First-principles data

With DFT (PBEsol), we obtain for palladium as a solute on the (111) face of copper (space group Fm-3m, cubic) (unreconstructed stepped (332) surface, 11.7 Å wide terraces, close-packed B steps with triangular microfacets, one step-edge Cu replaced by Pd every 7.6 Å along the edge) (remark: converged only to about 0.04 eV) a work function minus that of the bare surface of 0.06 eV.
With DFT (PBEsol), we obtain for an atomic Si adsorbate on the (0001)-oriented surface of ruthenium metal (space group P6$_3$/mmc, hexagonal) (A step (close-packed, square microfacet) on (01-19), unreconstructed, terraces averaging 10.5 Å between alternating A and B steps, 1 Si/8.1 Å of step at the step, Si–Ru coordination 2 (foot) + 2 (edge) + 1 (terrace)) (remark: converged only to about 0.04 eV) a work function minus that of the bare surface of 0.04 eV.
With DFT (PBEsol), we obtain for silver as a solute on the (111) face of cobalt (space group Fm-3m, cubic) (Ag_ad bound to the close-packed B-step with a triangular microfacet, one adatom per 7.3 Å step length, non-reconstructed (332) vicinal slab, 11.3 Å terraces) (remark: converged only to about 0.04 eV) a work function minus that of the bare surface of -0.19 eV.
With DFT (PBEsol), we obtain for the solute Ag on the (111) surface of Ir (space group Fm-3m) (unreconstructed, with the B step (close-packed, with a triangular microfacet), on the vicinal (332) surface with terraces 12.5 Å wide, one Ag per 8.1 Å of step, with Ag in place of a top-layer Ir atom in the terrace's middle) (remark: converged only to about 0.04 eV) a work function minus that of the bare surface of -0.05 eV.